Computed values

Calculations on a (0001) surface slab of CaAu3Zn3 (around 10 Å in thickness, indices relative to the ordered structure's axes) with HSE06 yield a calculated bandgap of 0.00 eV.

Calculations on a two-dimensional (2D) nanosheet of V2Te3 (C2/m, no. 12) (layer count 2) with HSE06+D3(BJ) yield a calculated bandgap of 0.00 eV.

Calculations on the (100) BaCuAs surface (I41md, no. 109) (8.8 Å thick film) with r2SCAN yield a calculated bandgap of 0.00 eV.

Calculations on LiTaIrAl (F-43m, no. 216) with HISS yield a calculated bandgap of 1.35 eV.

Calculations on VHg2Ga (P4/mmm, no. 123) with LDA yield a calculated bandgap of 0.00 eV.

With MS-PBEl, we obtain for Pd2Au12AlIn (Cmmm, no. 65) a calculated bandgap of 0.00 eV.

Calculations on the (10-10) Sr2Pt3Zn6 surface (P-62m, no. 189) (6.7 Å thick film) with HSE06 yield a calculated bandgap of 0.00 eV.

With PBEsol, we obtain for Pd6Pt2ZnCd3 (I4mm, no. 107) a calculated bandgap of 0.00 eV.

Calculations on Hf2Zr3N4 (P-3m1, no. 164) with HISS yield a calculated bandgap of 0.00 eV.

Calculations on the (10-10) surface of MgYAl (P-62m) (19.0 Å film) with HSE06 yield a calculated bandgap of 0.00 eV.

Calculations on ordered ZrSb0.5P0.5 (P63/mmc, no. 194) with r2SCAN+SOC yield a calculated bandgap of 0.00 eV.

With HSE06, we obtain for Cs2K4I5Br (Amm2, no. 38) a calculated bandgap of 4.78 eV.

With r2SCAN, we obtain for the (101) LaAuO surface (P4/nmm, no. 129) (10.6 Å thick film) a calculated bandgap of 1.02 eV.

With PBEsol, we obtain for Ni8ZnSi2 (Immm, no. 71) a calculated bandgap of 0.00 eV.

Calculations on the (100) surface of Ag4ZnIn2 (C2/m) (11.9 Å film) with HSE06 yield a calculated bandgap of 0.00 eV.

Calculations on the (10-10) Zr2V3Ir surface (P63/mmc, no. 194) (4.4 Å thick film) with r2SCAN+SOC yield a calculated bandgap of 0.00 eV.